Computed values

Formula & Symmetry & Case & Theory & Remark & Result \\
\hline
Si–Si bond cleavage by water in the Si cluster model Si(SiH3)F2-SiH3 in the aqueous phase & - & associative pathway in pure water, 3 extra explicit H2O & B3LYP-D4/C-PCM & this method missed its lab check & rise in G at 25 °C evaluated between the same two points as the ωB97M-V barrier 95.8 kJ/mol \\
InGaZnO4 in the amorphous phase & - & O atom (bonded to 1 In, 1 Ga and 1 Zn; 3.19 Å from the defect) at interstitial H (charge -1; as H on metal; nearest metals Zn at 1.6 Å, Zn at 1.8 Å, Ga at 2.6 Å, Zn at 2.7 Å and In at 3.2 Å) & LAK on r2SCAN geometries & such values missed their lab check; a learned potential made the glass; usually not the lowest form at this charge & nuclear quadrupole coupling constant C_Q of ¹⁷O 4.73 MHz \\
amorphous Al2O3 with 7.2 OH per nm² & - & W(CO)6 adsorbed on a full inhibitor layer of aniline (bound by aniline + OH* → C6H6N* + H2O; 4.5 per nm²), 1.11 nm² cell, gas at 10 Pa & transition-state theory on r2SCAN+rVV10 & not checked against measurements; one patch of a glass that a learned potential made; the slab has a lower form; with estimated vibrations & log10(equilibrium coverage) of the molecularly adsorbed species at 250 °C, as a fraction of sites and with reactions neglected -10.2 \\
first intermediate in the cleavage of the Ge–Si bond of the SiGe cluster model Ge(SiH3)(OH)2-SiH3 by HF2⁻ in water & - & 3 further explicit waters, etchant at 1 mol/L, associative path; at this point: adduct & ωB97M-V/SMD//B3LYP-D4 & - & WBI of the Ge–Si bond to the leaving group 0.94; IAO atomic charge at the Ge centre 0.86 e; IAO atomic charge on the departing Si atom 0.43 e; Wiberg bond index of the newly formed Ge–F bond 0.23 \\
non-crystalline In-Ga oxide of metal composition In:Ga = 3:1 & - & In atom (bonded to 6 O; to 5 O without the defect; 2.71 Å from the defect) at interstitial H (charge +1; as a hydroxyl; nearest metals In at 2.5 Å, In at 2.7 Å, In at 2.7 Å, In at 2.9 Å and In at 3.2 Å) & r2SCAN & not checked against measurements; a learned potential made the glass; without the cell's charged background, about 0.2 eV higher per unit of positive charge; with the core hole its sign may differ & initial-state chemical shift of the In 1s binding energy from its mean in the defect-free film -0.03 eV; initial-state In 1s core-level binding energy shift relative to the same atom in the defect-free structure 0.13 eV \\
CoSi2 & Fm-3m & interstitial Co & RPBE & not checked against measurements & effective formation energy at 300 °C and exact stoichiometry 0.61 eV \\
a free-standing (001) film of 6 cation layers cut from tetragonal (P42/nmc) ZrO2 & - & indexed on a 3.6 × 3.6 × 5.2 Å cell, with 3 H2O taken up on each face per 26 Å² cell & r2SCAN on r2SCAN+rVV10 geometries & not checked against measurements; the film left that phase as it relaxed, and what it became depends on the search & slab energy in excess of the bulk crystal and free H2O at 0 K, divided by the total area of both surfaces -0.562 J/m^2; energy above the monoclinic bulk (space group P21/c), with H2O referenced to the free molecule at 0 K -71.4 meV per cation \\
ZrSi2 & Cmcm & Co on Si's site, the 4c Si site whose nearest neighbor is Si at 2.60 Å & PBEsol & it's magnetic in only some functionals & local magnetic moment of the Co defect atom, positive when parallel to the cell's total moment 0.00 μB \\
gas-phase reaction Ta2I10 → 2 TaI5 & - & - & RPBE//PBE0-D3(BJ) & not checked against measurements & ΔH_298 of dissociation -31.0 kJ/mol \\
monolayer MoS2, with one top S in 16 missing & - & etch step CCl4(g) → CCl3 (near the surface, with no covalent bond to it) + Cl (on 3 Mo) (CCl4 breaking its C-Cl bond), cell area 1.40 nm² & HSE06-D3(BJ)//r2SCAN+rVV10 & not checked against measurements & reactant adsorption energy before reaction (negative means binding) -0.58 eV \\
surface reaction CH3OH_ads → CH3O_ads + H_ads on IrAl(110), Al/Ir termination & - & - & RPBE//rev-vdW-DF2 & - & reaction barrier measured from the adsorbed reactant 0.53 eV; apparent activation energy relative to the gas-phase reactant 0.28 eV \\
Sc–O bond cleavage in Sc(OH)F(H2O)-OSc(OH)2(H2O) (a cluster model of Sc2O3) by H3PO4 in aqueous solution & - & 3 extra explicit H2O, [etchant] = 1 M, incoming ligand coordinates to the metal first & LC-ωPBE-D3(BJ)/SMD//B3LYP-D4 & this method missed its lab check; in ωB97M-V/SMD it lies below a neighboring minimum, so is no barrier from that side; includes the metal's uptake of water; the metal may hold too few waters; forms with a further bridge, which can be much lower, were left out & ΔG of TS2 vs. separated reactants (H transfer, 25 °C) -109.0 kJ/mol; TS3 free energy vs. free reactants (Sc-O bond rupture, 25 °C) -103.7 kJ/mol \\
hydroxylated anatase TiO2(001) bearing 4.7 terminal OH groups per nm² & - & etch step *Ti + *OH + HBr(g) → *Ti-Br + H2O(g) (HBr turning OH into H2O), cell area 1.28 nm² & rev-vdW-DF2//r2SCAN+rVV10 & not checked against measurements & reactant adsorption energy before reaction (negative means binding) -0.41 eV; ΔE (separated reactants → separated products) 1.13 eV; energy of the adsorbed product state with respect to the separated reactants -0.51 eV \\
Ir(cod)Cp adsorbed on Ir(111) & - & cod: 1,5-cyclooctadiene & RPBE//rev-vdW-DF2 & the same calculation in rev-vdW-DF2 missed its lab check & formation energy (against Ir(cod)Cp(g)) 0.50 eV; formation energy relative to Ir(s), CH4(g) and H2(g) 16.68 eV \\
hafnium-doped wurtzite AlN (6.25% of the cation sites) with 2.08% compensating cation vacancies & - & (0001) film, in-plane biaxial strain +2%, a single quasi-random Al44Hf3N48 configuration & r2SCAN & not checked against measurements & ε_11^S (static, ⊥ c) 8.59; static k value along c at fixed strain 10.58 \\
M-phase (P21/c) HfO2 (011) film with 3 layers of metal ions and vacuum on both sides & - & bare surfaces & r2SCAN+rVV10 & not checked against measurements; the k-mesh can miss a band edge & ionisation energy on the higher-vacuum-level side 7.16 eV; IE (lower-E_vac face) 6.51 eV; electron affinity referenced to the higher of the slab's two vacuum levels 3.21 eV; depth of the conduction band minimum below the lower of the two surface vacuum levels 2.56 eV; calculated bandgap (counting any surface states) 4.0 eV \\
Cu substituting for Al at the asymmetric 31° grain boundary (-5 -3 4)/(-3 2 1) in θ-CuAl2 & - & lowest arrangement found, 7.25 antisite atoms per nm² & PBEsol & not checked against measurements; may depend on the cell's size & mean segregation energy E_seg per antisite atom referenced to a substitutional site in bulk CuAl2 (negative = favorable) -0.60 eV \\
zinc-blende InSb & F-43m & S on Sb's site & DD-RSH-CAM + a hydrogenic model with r2SCAN's band mass & an unsure finite-size correction; spin-orbit coupling matters here, and is left out; this method missed its lab check & trap level E_t − E_v (+1/0) 0.44 eV; trap depth E_c − E_t (+1/0) 0.00 eV \\
C2H2 on am-SiO2 with a surface OH concentration of 4.1×10¹⁴ cm⁻² & - & intact molecule, surface coverage 0.69 nm^-2 & HSE06-D3//r2SCAN+rVV10 & the same calculation in r2SCAN+rVV10 missed its lab check; one small patch, and a learned potential made the glass; the surface is metastable, as it has a lower form; at best metastable, as a reacted form is lower in r2SCAN+rVV10 & adsorption energy (negative if bound) -0.51 eV \\
Cu & Fm-3m, cubic & stretched equally in all directions within (110), thickness unconstrained & r2SCAN & past the first instability in r2SCAN & interatomic distance of the Cu-Cu neighbours stretched most by the load at 20% biaxial strain 3.032 angstrom; interatomic distance of the Cu-Cu neighbours stretched most by the load at 22% biaxial strain 3.083 angstrom; interatomic distance of the Cu-Cu neighbours stretched most by the load at 24% biaxial strain 3.133 angstrom; interatomic distance of the Cu-Cu neighbours stretched most by the load at 26% biaxial strain 3.184 angstrom \\
amorphous mixed oxide of indium, gallium and zinc in the atomic proportions 1:3:6 & - & O atom (bonded to 1 Ga and 3 Zn at 1.84 to 2.35 Å), no defects, quench #2 & r2SCAN & such values missed their lab check; a learned potential made the glass; the sign means little, as η is near 1 & nuclear quadrupole coupling constant C_Q of ¹⁷O -2.57 MHz; asymmetry parameter of the nuclear quadrupole interaction 0.90 \\
amorphous Ta2O5 with 4.7×10¹⁴ OH/cm² & - & reaction HfCp2Cl2 → HfC10H10Cl* + Cl* (HfCp2Cl2 = dichlorobis(cyclopentadienyl)hafnium), supercell area of 1.27 nm² & optB88-vdW//r2SCAN+rVV10 & r2SCAN+rVV10 missed its lab check on barriers; one patch of a glass that a learned potential made; the slab has a lower form & activation energy from the adsorbed state 0.68 eV; transition-state energy relative to the separated reactants -0.90 eV \\
3C-GaP & - & Ga-site Li (Li_Ga), lowest formation energy configuration for each q & DD-r2SCAN & not checked against measurements & lowest eigenvalue of the elastic dipole tensor in charge state -1, with the Fermi level at the VBM (positive for lattice expansion) -3.2 eV; second-largest principal value of the elastic dipole tensor P_ij at q = -1 with the Fermi level at the valence band edge (positive sign for expansion) 2.8 eV; highest elastic dipole principal value for the defect with charge -1, Fermi level at the top of the valence band (expansion positive) 2.8 eV \\
bare tungsten(110) & - & reaction C2H3O2* + H2 → AcOH + H* at a full inhibitor layer of acetic acid (bound by AcOH → C2H3O2* + ½ H2; 7.4 per nm²), cell footprint 1.48 nm², gas pressure set to 10 Pa & transition-state theory on rev-vdW-DF2//r2SCAN+rVV10 & r2SCAN+rVV10 missed its lab check on layers' densities and losses; the loss may only thin the layer & lg(r_net / s⁻¹) per site, competing pathways excluded, T = 150 °C -17.7; lg(r_net / s⁻¹) per site, competing pathways excluded, T = 250 °C -13.7; lg(r_net / s⁻¹) per site, competing pathways excluded, T = 350 °C -11.0; lg(r_net / s⁻¹) per site, competing pathways excluded, T = 450 °C -9.0 \\
germanium-doped wurtzite GaN (12.5% of the cation sites) with 4.17% compensating cation vacancies & - & relaxed lattice parameters and positions (zero stress), one Ga40Ge6N48 SQS, no configurational averaging & r2SCAN+rVV10 & this method missed its lab check & high-frequency dielectric constant perpendicular to the c axis 5.40; optical dielectric constant along the c-axis 5.55 \\
clean c-TaN(100) with a distorted structure & - & O atom (bonded to H and C, and to Ta of the surface) of intact adsorbed acetic acid, θ = 0.65 nm⁻² & RPBE ΔSCF on r2SCAN+rVV10 geometries & its lab check passed, but had no case like this; the thin slab distorts; the surface is metastable, as it has a lower form; the slab is probably too thin, so it may be 0.4 eV off; at best metastable, as a reacted form is lower & O 1s core-electron binding energy (CEBE) from E_F on a scale anchored to one measured line 533.55 eV \\
clean Mo(110) vs. amorphous HfO2 with 6.7 OH/nm² & - & initial uptake of MoO2Br2 with no inhibitor, precursor partial pressure 10 Pa & transition-state theory on optB88-vdW//r2SCAN+rVV10 (no better than guessing on published processes) & r2SCAN+rVV10 missed its lab check on sticking probabilities; first steps on ideal surfaces, not a film's selectivity; one patch of a glass that a learned potential made; this approach missed its lab check on selectivity; uptake on Mo(110) may be too high & log10 of the Mo(110)/HfO2 uptake rate ratio at 250 °C 0.0; log10 of the Mo(110)/HfO2 uptake rate ratio at 400 °C 0.1; log10 of the Mo(110)/HfO2 uptake rate ratio at 550 °C 0.5 \\
wurtzite GaN & P63mc, hexagonal & Ga-site Ca (Ca_Ga), q = -1, defect density 1×10²⁰ cm⁻³, without phonon-carrier scattering & PBEsol (partly with r2SCAN force constants) + T-matrix and Boltzmann transport & the same calculation in r2SCAN missed its lab check on dopants that give free carriers; the defect's scattering is probably a little low & 300 K lattice thermal conductivity k_⊥c 131 W/m·K; c-axis lattice thermal conductivity κ_L at 300 K 123 W/m·K \\
non-crystalline Ga-Zn oxide of metal composition Ga:Zn = 5:1 & - & O atom (bonded to 3 Ga; 3.70 Å from the defect) at an O vacancy holding two H (charge 0; as two H on metals; the missing O was bonded to 2 Ga and 2 Zn; nearest metals Zn at 1.8 Å, Ga at 2.0 Å, Ga at 2.1 Å, Zn at 2.3 Å and Ga at 3.3 Å) & r2SCAN & not checked against measurements; a learned potential made the glass; with the core hole its sign may differ & initial-state chemical shift of the O 1s binding energy from its mean in the defect-free film -0.31 eV; initial-state O 1s core-level binding energy shift relative to the same atom in the defect-free structure -0.07 eV \\
surface reaction SiCl4_ad → SiCl3_ad + Cl_ad on Si-terminated MoSi2(112) (tetragonal phase) in the presence of 12.1 coadsorbed O per nm² & - & A = 1.24 nm² & rev-vdW-DF2 & not checked against measurements; the surface itself rearranges; the layer rearranges into a lower form than its reference; the layer has a lower arrangement that the search missed; may include a further rebuilding of the surface & energy of reaction with all species adsorbed separately -0.41 eV \\
the gas-phase ion-pair formation e⁻ + GeH2(NMe2) → GeH2⁻ + NMe2⁺ + e⁻ & - & - & ωB97M-V//ωB97X-D3(BJ) & not checked against measurements; a ground state's spin is unsure; the ion is taken intact, though it has a lower isomer & thermodynamic energy threshold E_thr at 0 K 9.82 eV \\
MoO2Cl2* dissociation to MoOCl2* and O* on the Mo/N termination of β-Mo2N(001) & - & - & r2SCAN+rVV10//rev-vdW-DF2 & this method puts whole depositions too far uphill & energy of reaction with all species adsorbed separately 1.22 eV \\